According to DFT (r2SCAN), CrCo2Sn (space group #225) (lattice parameters set to CrRh2Sn values) has a magnetic moment of 1.16 μB/atom.
According to DFT-PBEsol, WTi2Ge2Si4 (space group #12) has a volume of 14.3 Å³/atom.
According to DFT (r2SCAN), BiPO4 (space group #63) has a median energy of the optical transitions of 7.987 eV.
According to DFT (r2SCAN), Pd6SbTe2 (space group #107) has a lattice constant a of 4.125 Å, a lattice constant c of 20.29 Å, a density of 9.768 g/cm³, a mean distance to the nearest neighbour of 2.699 Å, a shortest distance from Sb to its first shell of neighbours of 2.796 Å and a longest distance from Sb to its first shell of neighbours of 2.917 Å.
At the DFT (r2SCAN) level, La2OsCuSi4 (space group #38) shows a volume of 18.9 Å³/atom.
According to PBEsol+D3(BJ), rock-salt NaH has a Poisson's ratio (Hill average) of 0.166, a longitudinal speed of sound in a polycrystal of 6.181 km/s, a transverse speed of sound in a polycrystal of 3.911 km/s and an elastic Debye temperature of 547.7 K.
At the GW (G0W0@HSE06) level, AuNCO (space group Pm) shows a calculated smallest direct gap of 1.804 eV and a median energy of the optical transitions of 5.139 eV.
At the PBE0 level, Pb4SrTe5 (space group #166) shows a calculated band gap of 2.10 eV.
At the rSCAN level, Mo2Al3 (space group #139) (under biaxial strain of +2.4% in the (001) plane, other dimensions fixed) shows a density of states within about 0.2 eV of the Fermi level of 0.462 states/eV per atom.
At the hybrid DFT (HSE06) level, TiNi5 (space group C2/m) (remark: doubtful: it includes the strain energy of another functional's geometry) shows a formation energy of -0.16 eV/atom.
According to DFT-PBEsol, Sc2Co3Si (space group #194) (remark: doubtful: two programs disagree under PBEsol) has a density of states within about 0.4 eV of the Fermi level of 0.979 states/eV per atom.
According to WC, IrAl2 (space group #225) has a calculated band gap of 0.00 eV.